{"compound": "TaSi2(11-21) surface", "space_group": "P6422", "system": "outer planes as cut: Si/TaSi/TaSi2/TaSi at depths of 0.0/0.1/0.4/0.8 Å", "method": "rev-vdW-DF2", "remark": "not checked against measurements", "surface energy σ [J/m2]": 2.18}
{"compound": "a-TiO2 (4.1 OH/nm²)", "system": "reaction O-H* + MoO2Cl2 → O-MoO2Cl* + HCl at a full inhibitor layer of 3-hexyne (bound by hexyne + H* → C6H11*; 2.7 per nm²), 1.46 nm² slab cell, gas phase at 10 Pa", "method": "transition-state theory on optB88-vdW//r2SCAN+rVV10", "remark": "not checked against measurements; an unconfirmed saddle; one patch of a glass that a learned potential made; the separated products may be too high; with estimated vibrations", "log10 of the site-normalized net reaction rate in s⁻¹ at 250 °C, with competing channels neglected": 3.1, "log10 of the site-normalized net reaction rate in s⁻¹ at 400 °C, with competing channels neglected": 2.8, "log10 of the site-normalized net reaction rate in s⁻¹ at 550 °C, with competing channels neglected": 2.6}
{"compound": "tetragonal (P42/nmc) Hf0.5Zr0.5O2 with Er on 6.25% of the cation sites and compensating vacancies on 1.56% of the O sites", "system": "clamped to the polar phase's (111) plane at +2% biaxial strain, in its own lowest orientation, one quasi-random Hf15Zr15Er2O63 cell", "method": "DFT (PBEsol)", "remark": "not checked against measurements; the tetragonal cell is distorted, and is tetragonal only on average", "one third of the trace of the optical dielectric tensor": 5.25}
{"compound": "a-SiO2 (4.1 Si-CH3/nm²)", "system": "C atom (in a molecule with no bond to the surface; bonded to 2 C and S) of intact adsorbed PhSH, coverage 0.69 × 10¹⁴ cm⁻²", "method": "r2SCAN ΔSCF on r2SCAN+rVV10 geometries", "remark": "its lab check passed, but had no case like this; one small patch, and a learned potential made the glass", "E_B(C 1s) (adsorbate-free surface E_vac = 0, calibrated to one experimental line) [eV]": 290.10}